scheelite-type lutetium phosphate, (001) surface, 13.7 Å thick | r2SCAN meta-GGA | VBM depth below vacuum 7.61 eV
Ga₄NP₂Sb [Pmm2, #25] | SOGGA11 | electronic density of states near the Fermi level (within about 0.4 eV) 0.177 states/eV per atom
Hf₂ZnC [R-3m, #166] | r2SCAN meta-GGA | a-axis lattice constant 3.262 Å | c 20.83 Å
Sc₅In₂GaN₈ [Cm, #8], point defect In_Sc⁰ (site 3 of 5), relative to the pure elements, supercell of 32 atoms | DFT (PBEsol) | E_form 4.64 eV
Hf₂IrSi₂ [Immm, #71], (100) surface, 5.6 Å thick | DFT-LDA | vacuum work function 4.29 eV
CoAu₂In₂ [P3m1, #156], point defect Ga_Au (11-fold site), substituted fraction x = 1/12 | PET-OMat-S (machine-learned potential) | energy of substitution 0.40 eV
In4SeS3 [P1] | SevenNet-0+D3(BJ) (machine-learned potential) (remark: doubtful: it relaxed to a cell whose proportions differ from the given one's by over 8%) | mean atomic volume 24.1 Å³/atom
RbAu₂PSe₄ [I222, #23], point defect As_P, substituted fraction x = 1/4 | r2SCAN meta-GGA | theoretical largest spacing between adjacent energy levels near the Fermi level 0.981 eV | theoretical E_gap (HOMO-LUMO) 0.981 eV
AuAg2In2 [Fmm2] | vdW-DF3-opt2 | electronic density of states near the Fermi level (within about 0.4 eV) 0.300 states/eV per atom
ordered Zr₀.₂Ti₀.₈N [I4/m, #87], point defect O_N (next to 5 Ti and 1 Zr), substituted fraction x = 1/15 | DFT (PBEsol) | energy of substitution -1.60 eV
HfPd3, (0001) film, about 12 Å thick | TM | vacuum work function 4.97 eV
Ag₂HgGeS₃Te [Cm, #8], (010) surface, 4.0 Å thick | DFT (PBEsol) | EA 4.13 eV
GeSb₄Se₇ [P-3m1, #164], point defect P_Se (site 1 of 4), substituted fraction x = 1/21 | r2SCAN+rVV10 | a-axis lattice constant 4.000 Å | c 22.33 Å | average distance from the impurity site to the 6 nearest atoms 2.840 Å | per-atom volume change ΔV/V0 -1.898 %
PdAu₃Cu₂Sn₈ [Pm, #6] | r2SCAN meta-GGA | mean atomic volume 22.2 Å³/atom
Cd₅ZnSe₅Te [P3, #143], point defect Te_Cd⁰ (site 3 of 3), calculated in a cell of 36 atoms | TASK | theoretical largest spacing between adjacent energy levels near the Fermi level 1.522 eV | theoretical E_gap (HOMO-LUMO) 1.522 eV
EuIn2Ir4Ge4 [I-42m] | HSE06 hybrid DFT | total magnetic moment per atom 0.64 Bohr magnetons per atom
Hf6NbC7 [R-3m], neutral C vacancy (site 4 of 4), 42-atom cell | r2SCAN meta-GGA | electronic density of states near the Fermi level (within about 0.4 eV) 0.195 states/eV per atom
Mg7Ga4 [P-6m2] | DFT (PBEsol) | electronic density of states near the Fermi level (within about 0.4 eV) 0.327 states/eV per atom
TiNb₂Ru₃ [P4/mmm, #123] | MS0 (remark: doubtful: it includes the strain energy of another functional's geometry) | formation energy -0.46 eV/atom
Ca₄Cu [P-1, #2], point defect V_Ca⁰ (10-fold site), calculated in a cell of 30 atoms | vdW-DF3-opt2 | electronic density of states near the Fermi level (within about 0.4 eV) 1.014 states/eV per atom
CoNiSi2 [P21] | DFT (PBEsol) | electronic density of states near the Fermi level (within about 0.2 eV) 0.407 states/eV per atom
famatinite Cu₃SbS₄ [I-42m, #121], point defect Zr_Sb, substituted fraction x = 1/4 | SCAN+rVV10 | electronic density of states near the Fermi level (within about 0.4 eV) 0.382 states/eV per atom
CsMnBr3 [P63/mmc], (10-10) surface, 19.6 Å film | r2SCAN+rVV10 (remark: not the ground state) | total magnetic moment per atom 1.00 Bohr magnetons per atom
Ir₂ZnGa [Cmmm, #65] | DFT (PBEsol) | mean atomic volume 13.5 Å³/atom